DFT results

Formula, System, Functional, Remark, Result
HfO2/SiO2 on a Si(110) substrate, "Si dangling bond (backed by three Si, a centre of the Pb family) near the interface, 0.8 Å into the Si from interface 4, the lower (110) face of Si against SiO2, total charge 0, reaction: Si• + H2 → Si-H + H", HISS + transition-state theory with a kT/h prefactor, "one path at one site in one model; the released atom ends up bonded, not free; the same calculation in HSE06 missed its lab check", "order of magnitude, log10(k/s⁻¹), of the forward rate with zero-point vibrational energy correction at 125 °C 4.0; order of magnitude, log10(k/s⁻¹), of the forward rate with zero-point vibrational energy correction at 400 °C 7.9; base-10 logarithm of the reverse rate constant (s⁻¹) including zero-point energy at 125 °C 4.3; base-10 logarithm of the reverse rate constant (s⁻¹) including zero-point energy at 400 °C 8.1"
an O vacancy near the interface of SiO2 on the polar faces of 4H-SiC (model 3), "0.6 Å into the amorphous SiO2 from interface 2, the C face, (000-1), of 4H-SiC against SiO2, total charge +1, reaction: among the atoms of Si-H-C, a step that breaks C-H and Si-H and forms C-Si and O-H", HISS + transition-state theory with a kT/h prefactor, one path at one site in one model; a more direct path may be much lower; the reactants have a lower arrangement; not checked against measurements, "order of magnitude, log10(k/s⁻¹), of the forward rate with zero-point vibrational energy correction at 125 °C 4.7; order of magnitude, log10(k/s⁻¹), of the forward rate with zero-point vibrational energy correction at 400 °C 8.3"
missing O atom near the interface of a SiO2 film on Si(110), "0.1 Å into the Si from interface 1, total charge 0, reaction: Si-Si + H2 → Si-H + H-Si", RPBE + transition-state theory with a kT/h prefactor, one path at one site in one model; not checked against measurements, "order of magnitude, log10(k/s⁻¹), of the forward rate with zero-point vibrational energy correction at 125 °C -15.3; order of magnitude, log10(k/s⁻¹), of the forward rate with zero-point vibrational energy correction at 400 °C -3.6; base-10 logarithm of the reverse rate constant (s⁻¹) including zero-point energy at 125 °C -15.3; base-10 logarithm of the reverse rate constant (s⁻¹) including zero-point energy at 400 °C -3.5"
missing O atom near the interface of a GeO2 film on Ge(001), "0.6 Å into the amorphous GeO2 from interface 1, total charge 0, reaction: among the atoms of Ge-Ge + HCl, a step that breaks Ge-Ge and O-H and forms Ge-Cl, Ge-O, Ge-H and Ge-O", HSE06 + transition-state theory with a kT/h prefactor, one path at one site in one model; a more direct path may be much lower; may include a change elsewhere in the stack; not checked against measurements, "order of magnitude, log10(k/s⁻¹), of the forward rate with zero-point vibrational energy correction at 125 °C 7.5; order of magnitude, log10(k/s⁻¹), of the forward rate with zero-point vibrational energy correction at 400 °C 9.9; base-10 logarithm of the reverse rate constant (s⁻¹) including zero-point energy at 125 °C -14.4; base-10 logarithm of the reverse rate constant (s⁻¹) including zero-point energy at 400 °C -3.0"